Calculated properties

ZrO2:(Sc,V) in the polar Pca2₁ phase, on 3.12% and 3.12% of cation sites respectively, relaxed lattice parameters and positions (zero stress), one Zr30ScVO64 SQS, no configurational averaging / DFT (LDA) (remark: not checked against measurements) / lattice constant a 5.217 Å / lattice constant b 5.005 Å / lattice constant c 5.025 Å